DFT results

Within PET-OMAD-S (machine-learned potential), Pb on the Bi site (Pb$_\text{Bi}$) in AsBi$_{2}$La$_{6}$Te$_{3}$ (space group P$\bar{1}$, no. 2) (on 1 of 6 sublattice sites) is found to have a substitutional energy of 0.67 eV.

Within SevenNet-0 (machine-learned potential), Fe$_{4}$S$_{3}$Se$_{3}$ (space group R32, no. 155) (remark: doubtful: the cell and its end members may not have kept one structure) is found to have an enthalpy of mixing ΔH$_{mix}$ from the R$\bar{3}$c end members Fe$_{2}$Se$_{3}$ and Fe$_{2}$S$_{3}$ of 10.04 meV/atom.

The (11$\bar{2}$0) face of palladium zinc fluoride PdZnF$_{6}$ (space group R$\bar{3}$, no. 148) (12.5 Å thick) was studied in r2SCAN, where its electron affinity χ equals 7.88 eV.

Within optB88-vdW, a neutral Ca monovacancy (V$_\text{Ca}$) (site 2 of 2) in Ca$_{3}$Pd$_{4}$Al$_{4}$ intermetallic (space group I$\bar{4}$2m, no. 121) (supercell size: 33 atoms, reference: pure elements) (remark: doubtful: it includes the strain energy of another functional's geometry) is found to have an E$_{form}$ of 2.45 eV.

The (100) face of barium gallium aluminum telluride BaGaAlTe$_{4}$ (space group P4/nbm, no. 125) (12.6 Å thick) was studied in HSE06, where its mean NN distance equals 2.763 Å, its film thickness (nucleus to nucleus) equals 11.52 Å and its separation of the closest pair of atoms equals 2.621 Å.

HfCo$_{2}$Al$_{5}$ intermetallic (space group I4/mmm, no. 139) was studied in N12, where its density of states N(E) averaged over approximately E$_{F}$ ± 0.2 eV equals 0.476 states/eV per atom.

P on the Si site (P$_\text{Si}$) (site 2 of 2) in C$_{5}$Nb$_{2}$Si$_{2}$Zr (space group P3m1, no. 156) (on 1 of 8 sublattice sites) was studied in optB86b-vdW, where its density of states N(E) averaged over approximately E$_{F}$ ± 0.4 eV equals 0.318 states/eV per atom.

A neutral Li interstitial in Ba2SnTe3 (space group P-3m1) (24-atom cell, from the pure elements) was studied in LDA (remark: doubtful: it includes the strain energy of another functional's geometry), where its E$_{form}$ equals -0.44 eV.

B$_{2}$CRh$_{2}$U (space group Fmmm, no. 69) was studied in AM05, where its magnetic moment equals 0.29 μB/atom.

The (110) face of zirconium ruthenium oxide Zr$_{3}$RuO (space group Cmcm, no. 63) (6.3 Å thick) was studied in PBEsol, where its density of states N(E) averaged over approximately E$_{F}$ ± 0.2 eV equals 0.557 states/eV per atom.

2H-NbSe$_{2}$ (space group P6$_{3}$/mmc, no. 194) was studied in r2SCAN+D3(BJ), where its density of states N(E) averaged over approximately E$_{F}$ ± 0.4 eV equals 0.707 states/eV per atom.

A neutral Ag vacancy in NiAgIn4 (space group P4/mmm) (24-atom cell, from the pure elements) was studied in HSE06 (remark: doubtful: it includes the strain energy of another functional's geometry), where its E$_{form}$ equals 0.54 eV.

Within r2SCAN+rVV10, Ca substituting for Sc in ScAlO3 perovskite (space group Pnma) (1 in 8) (remark: doubtful: the moment doesn't fit the electron count, so bands are partly filled on this k-mesh) is found to have a total magnetic moment per cell of 0.564 Bohr magnetons and a maximum atom-resolved spin moment of 0.083 Bohr magnetons.

A neutral F monovacancy (V$_\text{F}$) in francium strontium fluoride FrSrF$_{3}$ (space group Pm$\bar{3}$m, no. 221) (simulation box of 35 atoms) was studied in PBEsol, where its total magnetic moment per cell equals 1 Bohr magnetons and its maximum atom-resolved spin moment equals 0.025 Bohr magnetons.

The (11$\bar{2}$0) face of cadmium mercury zinc sulfide CdHg$_{2}$Zn$_{2}$S$_{5}$ (space group R3m, no. 160) (4.0 Å thick) was studied in r2SCAN, where its electron affinity χ equals 3.85 eV.

Within r2SCAN, a neutral Ti vacancy (11-fold site) in Ti6PtTe2 (space group P-62m) (27-atom cell, from the pure elements) is found to have an E$_{form}$ of 1.29 eV.

Within PET-OMat-S (machine-learned potential), WRh$_{2}$Co intermetallic (space group Ama2, no. 40) is found to have a G$_{Hill}$ of 133.9 GPa, a modulus of elasticity (Hill average) of 344.1 GPa, a ν$_{VRH}$ of 0.285, a polycrystalline longitudinal sound velocity of 5.690 km s⁻¹, a transverse elastic wave velocity in the polycrystal of 3.120 km s⁻¹ and a Θ$_{D}$ (elastic) of 434.5 K.

the scandium gallium nitride Sc$_{6}$Ga$_{2}$N (space group Fm$\bar{3}$m, no. 225) was studied in PET-MAD-S 1.6 (machine-learned potential), where its softest optical mode frequency at q = 0 (negative if unstable) equals 31.41 1/cm.

The (110) face of CoAg$_{3}$Cu$_{2}$ intermetallic (space group C2/m, no. 12) (10.3 Å thick) was studied in r2SCAN+rVV10, where its density of states N(E) averaged over approximately E$_{F}$ ± 0.2 eV equals 0.347 states/eV per atom, its degree of spin polarisation around E$_{F}$ equals -21.35 % and its maximum atom-resolved spin moment equals 2.008 Bohr magnetons.

Within r2SCAN, the hafnium titanium sulfide Hf$_{3}$TiS$_{8}$ (space group R$\bar{3}$m, no. 166) is found to have a directionally averaged hole effective mass (harmonic mean) of 0.385 m_e, a G$_{Hill}$ of 34.09 GPa, a modulus of elasticity (Hill average) of 83.47 GPa, an enthalpy of mixing ΔH$_{mix}$ from the Fd$\bar{3}$m end members TiS$_{2}$ and HfS$_{2}$ of 8.001 meV/atom, a ν$_{VRH}$ of 0.224 and a polycrystalline longitudinal sound velocity of 4.277 km s⁻¹.

Li on the Ir site (Li$_\text{Ir}$) in iridium oxide IrO$_{2}$ (space group P4$_{2}$/mnm, no. 136) (on 1 of 8 sublattice sites) was studied in r2SCAN, where its density of states N(E) averaged over approximately E$_{F}$ ± 0.4 eV equals 0.458 states/eV per atom.

Within HSE03, the (11$\bar{2}$0) face of magnesium rhodium silicide Mg$_{2}$RhSi (space group P6$_{3}$/mmc, no. 194) (10.4 Å thick) is found to have a work function φ of 4.25 eV.

La3GaO (space group P4/mmm) was studied in LDA, where its density of states N(E) averaged over approximately E$_{F}$ ± 0.2 eV equals 0.974 states/eV per atom.

The (010) face of nickel tungsten oxide NiWO$_{4}$ (space group P2$_{1}$/c, no. 14) (4.7 Å thick) was studied in r2SCAN, where its mean NN distance equals 1.836 Å, its film thickness (nucleus to nucleus) equals 4.742 Å and its separation of the closest pair of atoms equals 1.758 Å.